| crystal | space group | system | functional | average DOS within approximately ±0.4 eV of the Fermi level [states/eV per atom] |
|---|---|---|---|---|
| In4AuRh5 | P4/mmm | Ag_Rh (next to 8 In and 6 Rh), 1 out of 20 | r²SCAN | 0.512 |